Computed values

- Fe<sub>4</sub>CoRh [C2/m]: r2SCAN meta-GGA field gradient Vzz (Co) -0.56 ×10²¹ V/m², field gradient's asymmetry (Co) 0.59, quadrupole coupling size (Co) 5.71 MHz, highest NQR line (Co) 1.18 MHz, field gradient Vzz (Rh) 0.47 ×10²¹ V/m², field gradient's asymmetry (Rh) 0.21
- Ba<sub>2</sub>MnIrO<sub>6</sub> [Fm-3m]: r2SCAN+U theoretical least direct gap 0.20 eV, theoretical band gap with spin-orbit coupling 0.00 eV
- La<sub>2</sub>PtCu<sub>3</sub> [Fmmm]: r2SCAN meta-GGA volume 21 Å³/atom
- BaMnSnF<sub>6</sub> [P3]: r2SCAN+U quadrupole coupling size (Mn) 49.0 MHz, highest NQR line (Mn) 14.7 MHz, field gradient Vzz (Sn) -14.6 ×10²¹ V/m², field gradient's asymmetry (Sn) 0.00